Computed values

When NiPt in P2 is calculated with PBE, the minimum first-shell distance around Ni is 2.608 Å and the longest Ni bond length in the first coordination shell is 2.767 Å.